Computed values

When zirconium oxide (ZrO2) [P21/m] (temperature: 600) is calculated with DFT (r2SCAN), the lattice thermal conductivity in its best direction at 600 K by the Boltzmann equation in r2SCAN is 7.03 W/(m K), the lattice thermal conductivity in its worst direction at 600 K by the Boltzmann equation in r2SCAN is 5.76 W/(m K), the ratio of the best direction's lattice thermal conductivity to the worst's at 600 K by the Boltzmann equation in r2SCAN is 1.22, the mean lattice thermal conductivity with one isotope of each element at 600 K by the Boltzmann equation in r2SCAN is 6.45 W/(m K), the mean width of the phonons, as a share of their frequency, at 600 K by the Boltzmann equation in r2SCAN is 4.0 % and the share of the lattice thermal conductivity that is tunnelling between modes at 600 K by the Boltzmann equation in r2SCAN is 8 %.